Computed values

r²SCAN gives HfAuGa2 (P4/mmm, #123) a net magnetic moment of 0.00 μB per atom. r²SCAN gives Ta12S7 (P2/c) a net magnetic moment of 0.00 μB per atom. r²SCAN gives LiCu3O4 (P2/m, #10) (remark: the magnetic order is undecided) a net magnetic moment of 0.00 μB per atom. HSE06 gives Mg3HfSn4I18 (C2) a net magnetic moment of 0.00 μB per atom. r²SCAN predicts that LiAl(PO4)F (P-1) has a net magnetic moment of 0.00 μB per atom. r²SCAN gives Pt2ZnAl (I4/mmm, #139) a net magnetic moment of 0.00 μB per atom. r²SCAN+rVV10 predicts that GdCuHg7Cd3Te4Se8 (P1, #1) (remark: the magnetic order is undecided) has a net magnetic moment of 0.29 μB per atom. HSE06 gives Ag16Be8Ge7RuO32 (I-4) a net magnetic moment of 0.00 μB per atom. HSE06 predicts that KBa5Po(BO3)3 (I4/mcm, #140) has a net magnetic moment of 0.00 μB per atom. HSE06 gives NaInSi2O6 (C2/c, #15) a net magnetic moment of 0.00 μB per atom. r²SCAN+rVV10 gives SrGa2S4 (Fddd, #70) a net magnetic moment of 0.00 μB per atom. r²SCAN+rVV10 gives Cd2SiAs2Br2 (P-4m2, #115) a net magnetic moment of 0.00 μB per atom. r²SCAN predicts that Na9Ir8O24 (P-1) (remark: the magnetic order is undecided) has a net magnetic moment of 0.12 μB per atom. LDA gives cubic Dy2O3 (remark: 4f moments left out) a net magnetic moment of 0.00 μB per atom. r²SCAN gives CaAl3 (Pm-3m, #221) a net magnetic moment of 0.00 μB per atom. r²SCAN+rVV10 predicts that RbKCuP (P21/m, #11) has a net magnetic moment of 0.00 μB per atom. HSE06 gives Sc4Se5S (C2/m, #12) a net magnetic moment of 0.00 μB per atom. r²SCAN gives Ac2HfS5 (Pnma, #62) a net magnetic moment of 0.00 μB per atom. r²SCAN gives GdY6HfSi8O28 (P1) (remark: the magnetic order is undecided) a net magnetic moment of 0.14 μB per atom. r²SCAN predicts that TbVSi (P4/nmm, #129) (remark: 4f moments left out) has a net magnetic moment of 0.20 μB per atom. r²SCAN+rVV10 gives KLa3GeTe3 (I4132, #214) a net magnetic moment of 0.00 μB per atom. HSE06 gives Ho3Pa3Hf2O16 (Im-3m, #229) (remark: 4f moments left out) a net magnetic moment of 0.00 μB per atom. r²SCAN+rVV10 predicts that CuTe (R3m, #160) has a net magnetic moment of 0.00 μB per atom. r²SCAN+D4 gives Sc2S3 (R-3m) a net magnetic moment of 0.00 μB per atom. r²SCAN+rVV10 gives KScGeO4 (Pnma) a net magnetic moment of 0.00 μB per atom. r²SCAN gives CuTaS3 (P-1, #2) a net magnetic moment of 0.00 μB per atom. r²SCAN predicts that Zr4C3Bi2 (P-3m1, #164) has a net magnetic moment of 0.00 μB per atom. r²SCAN predicts that Cr2RhPt2 (I4/mmm, #139) has a net magnetic moment of 0.00 μB per atom. r²SCAN predicts that Sc2Ni7 (R-3m, #166) (remark: the magnetic order is undecided) has a net magnetic moment of 0.20 μB per atom. r²SCAN gives AuInSn (F-43m, #216) a net magnetic moment of 0.00 μB per atom. r²SCAN+rVV10 predicts that KBa2Mg2Mn3As5 (P4/nmm, #129) has a net magnetic moment of 0.00 μB per atom. r²SCAN gives Ba5Mo4O15 (P-3m1, #164) a net magnetic moment of 0.00 μB per atom.